DFT results

Compound, Symmetry, Method, Calculated E_gap [eV]
yttrium bismuth oxide (Y₃BiO₇), Cmcm, HSE06, 2.88